| compound | system | theory | remark | energy relative to 2 perovskite CaZrO3 + 1 rock-salt CaO [meV per formula unit] |
|---|---|---|---|---|
| Ruddlesden-Popper phase Ca3Zr2O7 | zero applied stress | DFT (LDA) | not checked against measurements | 273.2 |